First-principles data

With PBEsol, we obtain for Si: the Si(001) surface with 1 O, 1 Si and 1 H added, structure ef5089 an energy from the start of -1.31 eV.